First-principles data

We ran PBEsol on HSE06 geometries on B-site Zn in BN [F-43m] (charge +1, spin 1, about C3v symmetry, nucleus: B with 4 N at 1.56 to 1.57 Å, 2.8 Å from the atom with the most spin, mean of 3 alike) and found that its isotropic component of the boron-11 hyperfine interaction is -1.38 MHz, its ¹¹B anisotropic hyperfine constant b (A∥ = a + 2b) is 0.19 MHz, its boron-11 quadrupole coupling constant (QCC) is -0.07 MHz and its N↑ − N↓ in the atom's Voronoi cell is -0.001 electrons.